DFT results

Calculations on amorphous Zr2Al2O7 with one added Rh atom (charge 0, mean over cells) with DD-PBE0 on r2SCAN geometries (remark: not checked against measurements; a learned potential made the glass) yield an Em (10 Å, from lowest-energy site) of 1.63 eV.
Calculations on SiH3N(CH3)2 adsorbate on RuSi(110) in the CsCl structure, terminated by both Ru and Si, carrying 14.4 preadsorbed Si per nm² (0.97 nm² cell) with rev-vdW-DF2 yield a net charge of the adsorbed species by Bader analysis of 0.04 e, a work-function difference between the surface with and without the adsorbate of -0.92 eV and a highest harmonic vibrational frequency of the adsorbate of 3007 cm-1.
Calculations on the H_i-Ca_Zr associate in m-zirconia (charge -1) with DFT-r2SCAN (remark: such values missed their lab check) yield an O 1s binding energy shift from the defect-free crystal in the initial-state approximation, for one atom 3.2 Å from the defect centre (lower value of 2 site types at this distance) of -0.41 eV, an initial-state O 1s core-level binding energy shift relative to the pristine crystal, averaged over 2 atoms at 3.2 Å from the defect center (higher value of 2 inequivalent site types at that distance) of -0.11 eV and a defect-induced change in the 1s binding energy of one oxygen atom 3.6 Å from the center of the defect (initial-state model, relative to the perfect crystal) of -0.10 eV.
Calculations on Mo(N(CH3)2)4 adsorbed on Mo(321) precovered with 6.6 CO per nm² (1.67 nm² cell) with rev-vdW-DF2 (remark: this method missed its lab check on clean surfaces; the layer rearranges into a higher form than its reference, and a lower one may exist; an adsorbed state may be short-lived) yield a change in adsorption energy relative to the clean surface (positive = weaker binding) of 1.43 eV.
With PBEsol ΔSCF on r2SCAN+rVV10 geometries, we obtain for an N atom (in C6H18N3Sn; bonded to 2 C and Sn, and to In of the surface; one of 2 alike) of reacted Sn(NMe2)4 (split into C6H18N3Sn (on In) and C2H6N (on P)) on InP(110) (clean surface) (coverage 0.68 per nm²) (remark: its lab check passed, but had no case like this; other products may be lower) a N 1s core-level binding energy (CLBE, from the surface's pre-adsorption vacuum level, aligned to one measured peak) of 403.12 eV.
With r2SCAN + T-matrix and Boltzmann transport, we obtain for interstitial Zn in beta-Si3N4 (space group P63/m) (neutral, 1e20 defects/cm³) (remark: this method missed its lab check; this method makes the pure crystal's conductivity far too high; rough, as an atom is too loosely held to be harmonic) a 300 K lattice thermal conductivity k⊥c of 82.8 W/mK and a phonon thermal conductivity parallel to the c-axis at T = 300 K of 185 W/mK.
Calculations on Cr_Si in nickel monosilicide (space group Pnma) (rich limits set by the pure elements or spontaneous vacancies, ignoring other compounds) with optB86b-vdW on r2SCAN geometries (remark: not checked against measurements) yield a solution energy of Cr under Ni-rich conditions, relative to bulk Cr of 1.06 eV and a solution energy of Cr under Si-rich conditions, relative to bulk Cr of 2.04 eV.
With B3LYP-D4/C-PCM, we obtain for the third oxidation transition state of the In-P bond in the InP model cluster In(OH)2(H2O)-PH2 with aqueous H2O2 (4 further explicit waters, etchant at 1 mol/L, multistep oxidation; at this point: In-P breaks) a length of the In–P bond to the leaving group of 3.495 Å and an imag. freq. (abs. value) of 40 cm-1.